DFT results

- Rh(CH2CHCHCH2)(a) → Rh(CH2CHCCH2)(a) + H(a) on the Rh(211) facet: harmonic transition-state theory on optB88-vdW//rev-vdW-DF2 (remark: the same calculation in rev-vdW-DF2 missed its lab check on barriers) log₁₀ of the forward rate constant kf (s⁻¹) at 200 °C 4.6, log₁₀ of the forward rate constant kf (s⁻¹) at 300 °C 6.0, log₁₀ of the forward rate constant kf (s⁻¹) at 400 °C 7.0, base-10 logarithm of the per-site reverse rate constant in s⁻¹ at 300 °C and unit coverages 6.8
- AlMe2Cl adsorbed on hydroxylated monoclinic ZrO2(001), with 7.5 bridging OH per nm², molecularly adsorbed at 0.93 per nm²: r2SCAN+rVV10 (remark: not checked against measurements; counts from the monomer, though the vapour can be largely dimers) adsorption energy (negative if bound) -2.22 eV
- Me-amd adsorbed on Ni(111), Me-amd: N,N'-dimethylacetamidinate: RPBE//rev-vdW-DF2 (remark: the same calculation in rev-vdW-DF2 missed its lab check) formation energy (gas-phase references: CH4, NH3, H2) 5.42 eV
- *Co(CO)(NO) → *Co(NO) + *CO on CoSi(100) (Co/Si-terminated, Si precoverage 15.4 nm⁻²), surface cell area 1.17 nm²: rev-vdW-DF2 (remark: this method missed its lab check on clean surfaces' barriers; the surface itself rearranges) reverse activation barrier from the separately adsorbed products 1.20 eV
- gas-phase ion-pair formation e⁻ + Zr(MeCp)Me(OMe) → Zr(MeCp)(OMe)⁺ + CH3⁻ + e⁻: B2GP-PLYP-D3(BJ)//ωB97X-D3(BJ) (remark: not checked against measurements) thermochemical threshold at 0 K 8.63 eV
- amorphous oxide with a metal composition of In:Ga:Zn = 4:2:3, In atom (neighbours O at 2.07, 2.09, 2.13, 2.20 and 2.29 Å; H at 2.38 Å; nearest metal In at 2.92 Å; 2.38 Å from the defect) at interstitial H (charge 0; as H on metal; nearest metals Zn at 1.7 Å, In at 2.4 Å, Zn at 3.0 Å, In at 3.2 Å and Zn at 3.2 Å): r2SCAN (remark: a learned potential made the glass; the structure isn't a minimum in HSE06; this method's Ga and In couplings were 30 to 70% too small in two measured radicals; the isotropic part lacks core polarization; this form is never the stable one in HSE06) isotropic hyperfine constant A_iso of ¹¹⁵In -110 MHz, principal hyperfine parameter Aii of ¹¹⁵In (smallest in magnitude) -96.0 MHz, ¹¹⁵In hyperfine coupling tensor principal component (intermediate in magnitude) -116 MHz, largest-magnitude eigenvalue of the In-115 hyperfine matrix -118 MHz
- surface vacancy on fcc Al(110), unreconstructed: r2SCAN (remark: not checked against measurements; this ideal face wouldn't be stable in equilibrium) jump attempt frequency along [-110] in Vineyard's harmonic transition state theory 24 THz, modulus of the imaginary normal-mode frequency at the saddle-point configuration, jump along [-110] 2.4 THz
- amorphous Al2O3, reaction Al-O + H2S → Al-SH + H-O of one molecule with one Al-O bond, at one 1.82 Å bond picked as typical, with the attacked Al bonded to 5 O, and the leaving O to 3 Al at angles of 118° and 132° to the bond: transition-state theory on r2SCAN+rVV10 (remark: not checked against measurements; a learned potential made the glass; other bonds change too; may be several orders of magnitude too high; the search is unsure in glasses with a metal; the attacked bond doesn't fully break; no tunnelling or back reaction) log10 rate coefficient (s⁻¹, molecule already at the bond, 25 °C) 11.5
- the gas-phase dissociative ionization e⁻ + Co(CO)2(NO)(CNMe) → Co(CO)2(NO)⁺ + CNMe + 2 e⁻, CNMe: methyl isocyanide: ωB97M-V//ωB97X-D3(BJ) (remark: not checked against measurements; far from the other functionals; spin-contaminated) thermochemical threshold at 0 K 8.66 eV
- the reaction COOH* → CO* + OH* on N-terminated ε-TaN(10-11): harmonic transition-state theory on RPBE//rev-vdW-DF2 log₁₀ of the forward rate constant kf (s⁻¹) at 200 °C 5.9, log₁₀ of the forward rate constant kf (s⁻¹) at 300 °C 7.2, log₁₀ of the forward rate constant kf (s⁻¹) at 400 °C 8.1, base-10 logarithm of the per-site reverse rate constant in s⁻¹ at 300 °C and unit coverages 0.0
- formation of the CFI⁺/Br⁻ ion pair in electron collisions with free CFBrI molecules: CCSD(T)//ωB97X-D3(BJ) (remark: not checked against measurements) thermochemical threshold at 0 K 8.02 eV
- diamond-cubic Ge (Fd-3m), interstitial F next to interstitial H, in its lowest form at each charge: HSE06 formation energy change ΔE_form of the defect in charge state 0 for a -1.5% hydrostatic change in cell volume 136 meV, formation energy change ΔE_form of the defect in charge state 0 for a +1.5% hydrostatic change in cell volume -130 meV, change in defect formation energy at -2% biaxial strain in the (001) plane, most favorable orientation, charge state 0 234 meV, change in defect formation energy at +2% biaxial strain in the (001) plane, most favorable orientation, charge state 0 -226 meV, change in defect formation energy at -1% strain under uniaxial stress along [110] for charge state 0, most favorable orientation 43 meV, change in defect formation energy at +1% strain under uniaxial stress along [110] for charge state 0, most favorable orientation -72 meV
- Al–Hf pair (neutral atoms, isolated), vs. Ecm, classical scattering on the repulsive part of V(r), lowest state found: scalar-relativistic CCSD(T) (remark: not checked against measurements; less sure, as one determinant describes the pair poorly) diffusion cross-section Q⁽¹⁾ at E = 100 eV 3.93 Å², diffusion cross-section Q⁽¹⁾ at E = 300 eV 2.33 Å², diffusion cross-section Q⁽¹⁾ at E = 1000 eV 1.18 Å², diffusion cross-section Q⁽¹⁾ at E = 3000 eV 0.596 Å²
- gaseous TaS, name: tantalum monosulfide: ωB97M-V//ωB97X-D3(BJ) (remark: not checked against measurements; includes a large, rough spin-orbit shift; a ground state's spin is unsure) electron affinity at the fixed neutral geometry 1.08 eV
- an isolated pair of neutral Ti and Cs atoms, lowest electronic state found, relative to the separate atoms: scalar-relativistic Hartree-Fock (remark: not checked against measurements) interaction energy ΔE_int at 0.3 Å 7730.1 eV, interaction energy ΔE_int at 0.35 Å 5233.5 eV, interaction energy ΔE_int at 0.4 Å 3694.7 eV, interaction energy ΔE_int at 0.45 Å 2696.8 eV, interaction energy ΔE_int at 0.5 Å 1984.5 eV, interaction energy ΔE_int at 0.6 Å 1097.5 eV
- amorphous oxide with a metal composition of In:Ga:Zn = 1:3:2, O atom (bonded to 2 Ga and 1 Zn; 3.50 Å from the defect) at interstitial H (charge +1; as a hydroxyl; nearest metals Ga at 2.4 Å, Zn at 2.5 Å, Zn at 2.8 Å, Zn at 2.9 Å and Zn at 2.9 Å): HSE06 on r2SCAN geometries (remark: such values missed their lab check; a learned potential made the glass) nuclear quadrupole coupling constant C_Q of ¹⁷O 4.23 MHz
- bare Cu(111), C atom (bonded to H, 2 C and Hf; one of 10 alike) of intact adsorbed HfCp2Cl2, coverage 1.14 per nm²: RPBE ΔSCF on r2SCAN+rVV10 geometries (remark: not checked against measurements) core-level C 1s binding-energy shift (relative to C bonded to H, 2 C and Hf in gaseous HfCp2Cl2, after adding the adsorbate-free surface's work function) -1.01 eV
- CHNCH adsorbed on Ir(111): rev-vdW-DF2 (remark: this method missed its lab check) formation energy (gas-phase references: CH4, NH3, H2) 2.86 eV
- a-Ga-Zn-O (cation ratio Ga:Zn = 1:5), O atom (bonded to 1 Ga and 3 Zn; 2.87 Å from the defect) at interstitial H (charge -1; as a hydroxyl; nearest metals Zn at 2.4 Å, Zn at 2.4 Å, Zn at 2.6 Å, Zn at 2.6 Å and Zn at 2.7 Å): HSE06 on r2SCAN geometries (remark: such values missed their lab check; a learned potential made the glass; metals trap two of the electrons, and in HSE06 such forms are almost never as stable as charge +1; includes a lasting rearrangement of the glass) nuclear quadrupole coupling constant C_Q of ¹⁷O -1.83 MHz
- TiCl4(ads) + AlCl3(ads) → AlCl4(ads) + TiCl3(ads) on Al-terminated γ-TiAl(110): harmonic transition-state theory on RPBE//rev-vdW-DF2 (remark: close to its periodic image, so may depend on the cell's size) base-10 logarithm of the per-site forward rate constant in s⁻¹ at 200 °C and unit coverages 0.1, base-10 logarithm of the per-site forward rate constant in s⁻¹ at 300 °C and unit coverages 2.3, base-10 logarithm of the per-site forward rate constant in s⁻¹ at 400 °C and unit coverages 3.8
- glassy SiO2 of low density, one H2 molecule, deepest energy well in a single cell, centered 2.75 Å from the closest atom of the undisturbed matrix, with a closest contact of 2.54 Å between H and O: r2SCAN on r2SCAN+rVV10 geometries (remark: not checked against measurements; the glass is a bond-switching model) gas insertion energy E_ins (w.r.t. the free gas, negative for binding) 0.00 eV
- GaP (gallium(III) phosphide), Ta dopant on a Ga site, charge state 0, 2 unpaired spins, defect concentration 1e20 cm⁻³, at 300 K in the relaxation time approximation: PBEsol (partly with r2SCAN force constants) + T-matrix and Boltzmann transport (remark: the same calculation in r2SCAN missed its lab check; leaves out scattering by the defect's spin or reorientation; from a small supercell, whose images affect the defect strongly) phonon frequency at 50% thermal conductivity accumulation 1.3 THz, mean free path below which phonons carry 50% of the heat 430 nm
- Σ3 (112)[1-10] symmetric tilt grain boundary in bcc Mo: RPBE (remark: not checked against measurements) work of separation 4.92 J m-2
- formation of F⁺ and RuH2F by cleavage of the rearranged molecular ion RuH2F2⁺ in the gas phase: ωB97M-V//ωB97X-D3(BJ) (remark: not checked against measurements; a species has a lower, rearranged form) D(0 K) 13.14 eV
- an isolated pair of neutral Be and N atoms, lowest electronic state found, head-on collision, by centre-of-mass energy: scalar-relativistic CCSD(T) (remark: not checked against measurements) classical turning point at 1000 eV 0.1702 Å, classical turning point at 3000 eV 0.0837 Å
- decomposition of surface-bound cyclo[C(C(C)(CH3))CHCC(CH2)CHCH] to adsorbed cyclo[C(C(C)(CH3))CCC(CH2)CHCH] and adsorbed H over Ru(0001): harmonic transition-state theory on optB88-vdW//rev-vdW-DF2 (remark: the same calculation in rev-vdW-DF2 missed its lab check on barriers) log₁₀ of the forward rate constant kf (s⁻¹) at 200 °C 5.8, log₁₀ of the forward rate constant kf (s⁻¹) at 300 °C 7.2, log₁₀ of the forward rate constant kf (s⁻¹) at 400 °C 8.2, base-10 logarithm of the per-site reverse rate constant in s⁻¹ at 300 °C and unit coverages 7.5
- (10-10)-oriented 180° domain wall in Al0.583In0.417N with the wurtzite structure, IDB* boundary (zigzag), random-alloy model with 216 sites, one configuration only: LDA on r2SCAN+rVV10 geometries (remark: not checked against measurements; the path didn't fully converge) average domain wall migration barrier per unit area for a one-step advance of a flat wall 516 mJ/m²
- a-InGaZnO4, reaction In-O + H2O → In-OH + H-O of one molecule with one In-O bond, at one 2.27 Å bond picked as typical, with the attacked In bonded to 6 O, and the leaving O to 2 Ga, 1 Zn and 1 In at angles of 95°, 96° and 96° to the bond: r2SCAN+rVV10 (remark: a learned potential made the glass; other bonds change too; the attacked bond doesn't fully break; a higher saddle may lie on the way) ΔE_ZPE at the TS (vs. free gas + empty glass) 0.00 eV
- the gas-phase reaction CH2CHNCH2 → CH2CH + CH2N: PBE0-D3(BJ) (remark: not checked against measurements) reaction enthalpy ΔrH at T = 298 K 364.3 kJ/mol, molar reaction entropy at 298 K, 1 bar 178 J/(mol K)
- H atom transfer from adsorbed CH3CH2CH to the Si-terminated C54-TiSi2(111) surface, leaving CH3CH2C*: optB88-vdW//rev-vdW-DF2 (remark: not checked against measurements) ΔEr (each adsorbed species calculated separately) 0.11 eV
- LaIn3 (Pm-3m), r2SCAN lattice parameters and atomic positions: r2SCAN + SOC + Boltzmann transport with a constant relaxation time (remark: the same calculation in r2SCAN missed its lab check on Hall coefficients for a constant mean free path; the mean Hall coefficient's sign depends on the scattering that is assumed) ordinary Hall coefficient for ωcτ ≪ 1 at 295 K (RH < 0 for electrons) -3.43 ×10⁻¹⁰ m³/C
- fluorinated monoclinic HfO2(001), with 7.6 bridging F per nm², after replacing 2.8 O per nm² by 2 F each, 1.05 nm² cell: HSE06//r2SCAN+rVV10 (remark: a rebuilt layer, which a real surface needn't reach; the starting surface has a lower form) valence band edge of the slab, referenced to the vacuum level -9.84 eV, slab EC relative to the vacuum level -3.97 eV